Within DFT-r2SCAN, the (100) surface of Co5Pd2 (C2/m) (8.4 Å film) is found to have a surface energy γ of 2.1 J/m2.
The (110) surface of HfAlC$_{2}$ (hafnium aluminum carbide) (P4/mmm) (9.0 Å thick) was studied in HISS (remark: doubtful: it includes the strain energy of another functional's geometry), where its surface energy γ equals 1.4 J/m2.
Within DFT-HSE06, a (100)-oriented Ag$_{2}$GaBS$_{4}$ surface (I$\bar{4}$) (8.2 Å thick) is found to have a surface energy γ of 0.6 J/m2.
Within DFT-HSE06, the (0001) surface of In$_{2}$Te (indium telluride) (P$\bar{3}$m1) (5.5 Å thick) (remark: doubtful: it includes the strain energy of another functional's geometry) is found to have a surface energy γ of 0.2 J/m2.
a (101)-oriented ordered Mg$_{0.8}$Zn$_{0.2}$In surface (P4/mmm) (12.6 Å thick) was studied in DFT-r2SCAN, where its surface energy γ equals 0.6 J/m2.
Within optB86b-vdW, a (110)-oriented Cu$_{2}$SnS$_{2}$Se surface (Cmc2$_{1}$) (5.8 Å thick) (remark: doubtful: it includes the strain energy of another functional's geometry) is found to have a surface energy γ of 0.5 J/m2.
Within DFT-HSE06, the (100) surface of ZrIrCu (Cmcm) (8.4 Å film) (remark: doubtful: it includes the strain energy of another functional's geometry) is found to have a surface energy γ of 2.0 J/m2.
The (10-10) surface of Ti3Ru2Sn3 (P-62m) (6.3 Å film) was studied in DFT-r2SCAN, where its surface energy γ equals 1.8 J/m2.
a (10$\bar{1}$0)-oriented intermetallic Sc$_{2}$Co$_{3}$Al surface (P6$_{3}$/mmc) (13.0 Å thick) was studied in DFT-HSE06 (remark: doubtful: it includes the strain energy of another functional's geometry), where its surface energy γ equals -0.2 J/m2.
Within DFT-HSE06, a (100)-oriented intermetallic Mg$_{2}$LaZn$_{4}$ surface (I4/mmm) (10.4 Å thick) (remark: doubtful: it includes the strain energy of another functional's geometry) is found to have a surface energy γ of 1.0 J/m2.
Within DFT (LDA), the (11$\bar{2}$0) surface of Hf$_{2}$ZnN (hafnium zinc nitride) (R$\bar{3}$m) (8.0 Å thick) (remark: doubtful: it includes the strain energy of another functional's geometry) is found to have a surface energy γ of 2.6 J/m2.
Within DFT-HSE06, a (001)-oriented intermetallic Ni$_{5}$Cu$_{4}$ surface (I4/mmm) (5.2 Å thick) (remark: doubtful: it includes the strain energy of another functional's geometry) is found to have a surface energy γ of 1.1 J/m2.
Within SOGGA, the (010) surface of Sc$_{2}$TiO$_{5}$ (scandium titanium oxide) (Cmcm) (10.2 Å thick) is found to have a surface energy γ of 1.1 J/m2.
a (10$\bar{1}$1)-oriented intermetallic IrCo surface (P$\bar{3}$m1) (6.6 Å thick) was studied in DFT-HSE06 (remark: doubtful: it includes the strain energy of another functional's geometry), where its surface energy γ equals 2.6 J/m2.
Within SevenNet-l3i5 (machine-learned potential), a (11$\bar{2}$0)-oriented wurtzite manganese telluride surface (P6$_{3}$mc) (8.9 Å thick) (remark: not the ground state) is found to have a surface energy γ of 0.3 J/m2.
Within DFT-r2SCAN, the (110) surface of Hf2RhZn (P4/mmm) (7.0 Å film) is found to have a surface energy γ of 1.8 J/m2.
The (010) surface of GaAlTe$_{3}$ (gallium aluminum telluride) (Cc) (6.3 Å thick) was studied in DFT-PBEsol, where its surface energy γ equals 0.4 J/m2.
Within DFT-r2SCAN, the (11$\bar{2}$0) surface of SrPuO$_{4}$ (strontium plutonium oxide) (R$\bar{3}$m) (3.9 Å thick) (remark: doubtful: it includes the strain energy of another functional's geometry) is found to have a surface energy γ of 0.5 J/m2.
a (010)-oriented Zn$_{5}$S$_{2}$SeTe$_{2}$ surface (Cm) (8.1 Å thick) was studied in DFT-PBEsol, where its surface energy γ equals 0.3 J/m2.
The (10$\bar{1}$0) surface of LiRhSe$_{2}$ (lithium rhodium selenide) (P$\bar{3}$m1) (6.5 Å thick) was studied in N12, where its surface energy γ equals 0.7 J/m2.
The (101) surface of CuHfP$_{2}$ (copper hafnium phosphide) (P4/nmm) (9.9 Å thick) was studied in optB88-vdW (remark: doubtful: it includes the strain energy of another functional's geometry), where its surface energy γ equals 1.4 J/m2.
a (11$\bar{2}$0)-oriented ordered YTe$_{0.5}$S$_{0.5}$ surface (P6$_{3}$/mmc) (8.0 Å thick) was studied in DFT-PBEsol, where its surface energy γ equals 1.1 J/m2.
Within DFT-HSE06, a (010)-oriented Ba$_{2}$ZnNAs surface (P2$_{1}$/m) (4.1 Å thick) is found to have a surface energy γ of 0.5 J/m2.
The (100) surface of lead iron tantalate (Pb$_{2}$FeTaO$_{6}$) (I4/m) (11.2 Å thick) was studied in DFT-HSE06 (remark: not the ground state; doubtful: the cells may differ in a second way, such as a distortion that only some of them made, so their differences needn't come from the stated change), where its surface energy γ equals 0.9 J/m2.
Within DFT-PBEsol, a (100)-oriented ordered Ti$_{2}$In$_{0.5}$Ga$_{0.5}$ surface (C2/m) (13.5 Å thick) is found to have a surface energy γ of 2.4 J/m2.
Within optB88-vdW, the (100) surface of TlAuI$_{6}$ (thallium gold iodide) (C2/m) (14.7 Å thick) (remark: doubtful: it includes the strain energy of another functional's geometry) is found to have a surface energy γ of 0.3 J/m2.
Within HISS, a (101)-oriented intermetallic Hf$_{5}$Rh$_{4}$Zn surface (P4/mmm) (12.9 Å thick) (remark: doubtful: it includes the strain energy of another functional's geometry) is found to have a surface energy γ of 2.3 J/m2.
Within DFT-PBEsol, the (110) surface of Co5Pt4Ni4 (I4/m) (13.0 Å film) is found to have a surface energy γ of 2.7 J/m2.
a (100)-oriented NaAgN$_{2}$O$_{4}$ surface (Fdd2) (3.8 Å thick) was studied in DFT-r2SCAN (remark: doubtful: it includes the strain energy of another functional's geometry), where its surface energy γ equals 0.2 J/m2.
The (001) surface of Cs2AgF4 (I4/mmm) (14.4 Å film) was studied in DFT-HSE06 (remark: doubtful: it includes the strain energy of another functional's geometry), where its surface energy γ equals 0.1 J/m2.
The (100) surface of magnesium sesquicarbide (Mg$_{2}$C$_{3}$) (C2/m) (4.7 Å thick) was studied in r2SCAN+D3(BJ) (remark: doubtful: it includes the strain energy of another functional's geometry), where its surface energy γ equals 1.6 J/m2.
a (010)-oriented NiAs-type IrSn surface (P6$_{3}$/mmc) (10.3 Å thick) was studied in SOGGA, where its surface energy γ equals 1.5 J/m2.